HSE06 predicts that trigonal K4SeSO6 (space group P3m1) (remark: doubtful: it includes the strain energy of another functional's geometry) has an energy of mixing from K2SO3 and K2SeO3 in the P-3m1 structure of 1.615 meV/atom.